formula, case, functional, remark, log10 of the Eyring rate constant per bond (s⁻¹) at 80 °C and 1 M etchant
the aqueous oxidation of the Si-Si bond of Si(SiH3)(CH3)(OH)-SiH3 (a cluster model of silicon with carbon) by HO2⁻, "3 further explicit waters, etchant at 1 mol/L, multistep oxidation", PBE0-D3(BJ)/SMD//B3LYP-D4, this method missed its lab check; the change with temperature is unreliable, 5.6